Ti2PdSi2 [#71] was studied in r2SCAN+SOC, where its energy of formation equals -0.77 eV per atom.
WV2C2 [#166] was studied in HSE, where its energy of formation equals -0.33 eV per atom.
Within GGA-PBEsol, In2Al2PSb3 [P3m1] is found to have an energy of formation of -0.12 eV per atom.
AgAlTe2 (silver aluminium telluride) [#31] was studied in HSE, where its energy of formation equals -0.41 eV per atom.